Calculated properties

Ca2N2Se [C2/c] by HISS (remark: doubtful: it relaxed to a cell whose proportions differ from the given one's by over 8%) -> computed electronic band gap 0.7 eV
ordered InP0.2As0.8 [Imm2] by HSE06 -> computed electronic band gap 0.5 eV